Computed values

Q: What does transition-state theory on optB88-vdW//r2SCAN+rVV10 (no better than guessing on published processes) give for the initial uptake of MoO2Cl2 after the inhibitor acetylacetone (enol) (100 Pa; a layer with a one-molecule gap in each cell wherever it stays) on clean Mo(110) vs. AlN(0001) with 75% of the top-layer Al atoms capped by NH2 and the other 25% by NH3 (p_precursor = 10 Pa) (remark: r2SCAN+rVV10 missed its lab check on sticking probabilities; first steps on ideal surfaces, not a film's selectivity; the limits are for a further step that takes 1 s or no time; this approach missed its lab check on selectivity; uptake on AlN is rough; uptake on Mo(110) may be too high)?
A: The lower bound on the orders of magnitude by which uptake is faster on Mo(110) than on AlN at 250 °C is 3.0, the lower bound on the orders of magnitude by which uptake is faster on Mo(110) than on AlN at 400 °C is 3.7, the lower bound on the orders of magnitude by which uptake is faster on Mo(110) than on AlN at 550 °C is -0.1, the upper limit of log10 of the uptake rate on Mo(110) over that on AlN at 250 °C is 6.0, the upper limit of log10 of the uptake rate on Mo(110) over that on AlN at 400 °C is 5.9 and the upper limit of log10 of the uptake rate on Mo(110) over that on AlN at 550 °C is 5.9.